DFT results

Formula & Case & Functional & Remark & Initial-state O 1s binding-energy shift (relative to its element's mean in the defect-free film) [eV] & Initial-state O 1s binding-energy shift (relative to the same atom without the defect) [eV] \\
\hline
amorphous InGaZnO4 (cooled at 3 K/ps) & O atom (bonded to 2 Ga and 1 Zn; 2.63 Å from the defect) at interstitial H (charge -1; as H on metal; nearest metals Zn at 1.8 Å, In at 2.0 Å, Zn at 2.1 Å, Ga at 3.1 Å and Ga at 3.4 Å) & DFT (r2SCAN) & not checked against measurements; a learned potential made the glass; usually not the lowest form at this charge; includes a lasting rearrangement of the glass; without the cell's charged background, about 0.2 eV higher per unit of positive charge; with the core hole its sign may differ & 0.14 & -0.31 \\
amorphous In-Ga-Zn oxide (In:Ga:Zn = 5:1:3) & O atom (bonded to 2 In and 2 Zn; 3.25 Å from the defect) at interstitial H (charge -1; as H on metal; nearest metals In at 1.9 Å, In at 2.1 Å, Ga at 2.2 Å, Zn at 3.0 Å and Zn at 3.1 Å) & DFT (r2SCAN) & not checked against measurements; a learned potential made the glass; usually not the lowest form at this charge; without the cell's charged background, about 0.2 eV higher per unit of positive charge; with the core hole its sign may differ & -0.16 & 0.00 \\
amorphous In-Ga-Zn oxide (In:Ga:Zn = 1:2:1) & O atom (bonded to 2 In and 2 Ga; 2.61 Å from the defect) at an O vacancy holding one H (charge +1; as H on metal; the missing O was bonded to 3 In and 1 Ga; nearest metals In at 1.9 Å, In at 2.5 Å, In at 2.6 Å, Ga at 2.7 Å and Zn at 3.0 Å) & DFT (r2SCAN) & not checked against measurements; a learned potential made the glass; includes a lasting rearrangement of the glass; without the cell's charged background, about 0.2 eV higher per unit of positive charge; with the core hole its sign may differ & 0.99 & 0.32 \\
amorphous In-Ga-Zn oxide (In:Ga:Zn = 2:1:1) & O atom (bonded to 2 In and 1 Ga; 3.41 Å from the defect) at interstitial H (charge -1; as a hydroxyl; nearest metals Zn at 2.3 Å, In at 2.6 Å, In at 2.7 Å, In at 3.0 Å and In at 3.0 Å) & DFT (r2SCAN) & not checked against measurements; a learned potential made the glass; it may ionize in a larger cell; metals trap two of the electrons, and in HSE06 such forms are almost never as stable as charge +1; without the cell's charged background, about 0.2 eV higher per unit of positive charge; with the core hole its sign may differ & 0.05 & 0.23 \\
amorphous In-Ga-Zn-O (In:Ga:Zn = 1:3:2) & O atom (bonded to 1 In, 1 Ga and 1 Zn; 2.83 Å from the defect) at an O vacancy holding one H (charge -1; as H on metal; the missing O was bonded to 3 Ga; nearest metals Ga at 1.4 Å, In at 2.1 Å, Zn at 2.4 Å, Ga at 3.3 Å and Ga at 3.4 Å) & DFT (r2SCAN) & not checked against measurements; a learned potential made the glass; metals trap two of the electrons, and in HSE06 such forms are almost never as stable as charge +1; without the cell's charged background, about 0.2 eV higher per unit of positive charge; with the core hole its sign may differ & -0.37 & -0.20 \\
amorphous In-Ga-Zn-O (In:Ga:Zn = 4:2:3) & O atom (bonded to 1 In, 1 Ga and 2 Zn; 2.96 Å from the defect) at an O vacancy holding one H (charge +1; as H on metal; the missing O was bonded to 3 In; nearest metals In at 2.1 Å, In at 2.2 Å, In at 2.4 Å, In at 3.1 Å and In at 3.2 Å) & DFT (r2SCAN) & not checked against measurements; a learned potential made the glass; without the cell's charged background, about 0.2 eV higher per unit of positive charge; with the core hole its sign may differ & -0.01 & 0.14 \\
amorphous gallium zinc oxide with an atomic Ga:Zn ratio of 1:1 & O atom (bonded to 2 Ga and 1 Zn; to 2 Ga and 2 Zn without the defect; 3.83 Å from the defect) at interstitial H (charge +1; as a hydroxyl; nearest metals Ga at 2.4 Å, Ga at 2.4 Å, Ga at 2.9 Å, Ga at 3.1 Å and Ga at 3.7 Å) & DFT (r2SCAN) & not checked against measurements; a learned potential made the glass; without the cell's charged background, about 0.2 eV higher per unit of positive charge; with the core hole its sign may differ & 0.41 & 0.02 \\